First-principles data

At the MEAM (force field) level, PdV in Pnma shows an arithmetic mean of the Voigt and Reuss shear moduli of 59.22 GPa, a Young's modulus (Voigt–Reuss–Hill average) of 162.9 GPa, a VRH Poisson's ratio of 0.375, a longitudinal wave speed c_L in a polycrystal of 5.702 km/s, a polycrystalline transverse sound velocity of 2.549 km/s and a Debye temperature from elastic wave velocities of 352.5 K. According to PBEsol, a neutral Mo-on-Be antisite (12-fold site) in Be12Mo in I4/mmm (52-atom cell) has a DOS near E_F (about ±0.4 eV) of 0.219 states/eV per atom. At the PET-MAD-S 1.6 (machine-learned potential) level, the point defect Sc_Zr in Cu4ZrMg3 in R-3m (1 in 4) shows a substitution energy E_sub of -0.25 eV. At the PBEsol+D3(BJ) level, HgLi2Br4 in P-42m shows a theoretical largest E_g near the Fermi energy of 2.335 eV and a theoretical energy of the lowest unoccupied state relative to the highest occupied state of 2.335 eV. At the PET-OMAD-S (machine-learned potential) level, AgPd5InSb in I4mm shows a volume of 16.2 Å^3/atom. According to HSE06, the (10-10) surface of AgCuAl3 in P-3m1 (11.0 Å film) (remark: doubtful) has a DOS near E_F (about ±0.2 eV) of 0.315 states/eV per atom. According to HSEsol, the (1 1 0) surface plane of ordered MgSe0.5Te0.5 in P4/mmm (14.3 Å film) has a theoretical energy gap of 1.72 eV. At the vdW-DF-cx level, the point defect As_Au in Au4Ti in C2/m (1 in 24) (remark: doubtful: it includes the strain energy of another functional's geometry) shows a substitution energy E_sub of 1.11 eV. At the PBEsol level, Ti6Nb3Fe2Co in Cmmm shows an average distance from Fe to its 8 nearest neighbors of 2.543 Å. According to r2SCAN, the (10-10) surface plane of AlNiSc in P-62m (11.8 Å film) has a nearest-neighbor distance averaged over all atoms of 2.529 Å, a film thickness measured between the outermost atomic centers of 10.37 Å and a min. internuclear distance of 2.417 Å. According to r2SCAN, the (1 0 0) surface plane of Sr2O5I in C2 (9.1 Å film) has a nearest-neighbor distance averaged over all atoms of 2.043 Å, a film thickness measured between the outermost atomic centers of 7.878 Å and a min. internuclear distance of 1.835 Å. At the PBEsol+D3(BJ) level, the (0 0 1) surface plane of La2Mg in Cmcm (11.4 Å film) (remark: doubtful: it includes the strain energy of another functional's geometry) shows a surface energy γ of 1.12 J/m2. At the HSE06 level, a (001) slab of molybdenum (Mo) (about 8 Å thick, with Fe for the outermost Mo) shows a net magnetic moment μ of 0.41 Bohr magnetons per atom. According to HISS+SOC, the (11-20) surface of VWTaC3 in P3m1 (9.2 Å film) has a theoretical energy gap of 0.00 eV. At the rev-vdW-DF2 level, the neutral point defect N_i in GaPd12Mg3 in P4/mmm (32-atom cell, from the pure elements) (remark: doubtful: it includes the strain energy of another functional's geometry) shows a formation enthalpy of 1.37 eV. According to r2SCAN, the (100) surface of Cu8Ge in I4/mmm (15.3 Å film) has a nearest-neighbor distance averaged over all atoms of 2.485 Å, a film thickness measured between the outermost atomic centers of 13.73 Å and a min. internuclear distance of 2.414 Å. According to HSE06, the point defect Sn_Al (next to 4 N) in Al5N4As in Cm (1 in 15) has a substitution energy E_sub of 4.52 eV. At the vdW-DF2 level, the neutral point defect Va_Al (site 1 of 5) in ordered In1.5Al2.5N3P in P3m1 (64-atom cell, from the pure elements) (remark: doubtful: it includes the strain energy of another functional's geometry) shows a formation enthalpy of 5.12 eV. According to r²SCAN+rVV10+SOC, ordered PbSnSeS0.5Te0.5 in Amm2 has an enthalpy of formation of -0.46 eV/atom. According to HSE06, the (1 0 0) surface plane of AlWO4 in Cmmm (12.7 Å film) (remark: doubtful: the k-mesh, or the interpolation on it, may be too coarse) has a workfunction of 7.42 eV. According to PBEsol, the (110) surface of VCrRuGa in F-43m (6.3 Å film) (remark: doubtful) has a net magnetic moment μ of 0.53 Bohr magnetons per atom. According to HISS, the point defect Ge_As in arsenic trioxide (As2O3) in C2 (1 in 12) (remark: doubtful) has a theoretical largest E_g near the Fermi energy of 2.499 eV. As measured, undoped As2O3 (phase not stated) has a band gap of 4.0 eV. According to WC, a neutral Mg vacancy (site 4 of 7) in Mg14NiSn in Amm2 (32-atom cell) has a DOS near E_F (about ±0.4 eV) of 0.404 states/eV per atom. At the B1WC level, MgCd2HgSe4 in I-42m shows a theoretical energy gap of 1.53 eV. At the PBEsol level, the (11-20) surface plane of Mo3Ta4 in R3m (11.3 Å film) shows a DOS near E_F (about ±0.2 eV) of 0.826 states/eV per atom. According to r²SCAN+rVV10, the (10-10) surface of Sc2RhGa3 in P63/mmc (9.1 Å film) has a theoretical energy gap of 0.00 eV. According to r²SCAN+D3(BJ), a neutral I interstitial in RuI3 in P63/mcm (24-atom cell) (remark: doubtful: the cells may differ in a second way, such as a distortion that only some of them made, so their differences needn't come from the stated change) has a DOS near E_F (about ±0.4 eV) of 0.447 states/eV per atom. According to HSE06, In substituting for Sn in Zn2SnSe4 in I-4 (1 in 5) has a theoretical largest E_g near the Fermi energy of 1.731 eV and a theoretical energy of the lowest unoccupied state relative to the highest occupied state of 0.000 eV. According to HSE06+D3(BJ), the neutral point defect Va_Te (site 1 of 3) in ordered HfSe1.4Te0.6 in P3m1 (45-atom cell, from the pure elements) (remark: doubtful: it includes the strain energy of another functional's geometry) has a formation enthalpy of 3.63 eV. According to vdW-DF-cx, the neutral point defect Va_Na in NaAsS2 in Cc (32-atom cell) (remark: doubtful: the moment doesn't fit the electron count, so bands are partly filled on this k-mesh) has a total spin magnetic moment of the cell of 0.629 μB and a max. atomic spin moment m_s of 0.130 μB. According to PBEsol, the (010) surface of Pb4SSeTe2 in Cm (4.4 Å film) has a nearest-neighbor distance averaged over all atoms of 2.844 Å, a film thickness measured between the outermost atomic centers of 2.863 Å and a min. internuclear distance of 2.697 Å. According to r²SCAN+SOC, the point defect Zr_Hf (site 1 of 4) in NbHf4TiC6 in P3m1 (1 in 16) has a DOS near E_F (about ±0.4 eV) of 0.191 states/eV per atom.